## 4H-SiC, complex formed by substitutional As on the Si site and substitutional Cl on the C site, 4H polytype, charge +1, spin 1/2, on the hexagonal site of C and the hexagonal site of Si, about Cs symmetry, nucleus: C with 4 Si at 1.88 to 1.89 Å, 4.4 Å from the atom with the most spin
PBEsol on HSE06 geometries results
A_iso(¹³C): 21.0 MHz
axial component b of the carbon-13 hyperfine tensor (A∥ = a + 2b): 1.23 MHz
Voronoi spin population of the atom: 0.013 electrons

## cubic diamond (C), Mg–vacancy pair, charge -1, spin 3/2, about C2h symmetry, nucleus: C with 4 C at 1.53 to 1.55 Å, 2.41 Å from the atom with the most spin, mean of 4 alike, the lower in isotropic coupling's size of 2 such
PBEsol on HSE06 geometries results
remark: the ground state is unsure; not a gapped ground state in this method
A_iso(¹³C): 6.07 MHz
axial component b of the carbon-13 hyperfine tensor (A∥ = a + 2b): 1.20 MHz
Voronoi spin population of the atom: 0.026 electrons